First-principles data

crystal, case, functional, remark, shortest bond from adsorbate Cl to surface W [Å]
"SiMe3Cl adsorbed on W(110), with half a layer of O in threefold hollows (2×1)", 0.88 intact molecules per nm², rev-vdW-DF2, "at best metastable, as a reacted form is lower in r2SCAN+rVV10", 2.91
"atomic Cl adsorbed on bare tetragonal W2N(001), of the β-Mo2N type", adsorbate loading of 0.68 per nm², vdW-DF2, "the surface is metastable, as it has a lower form", 2.56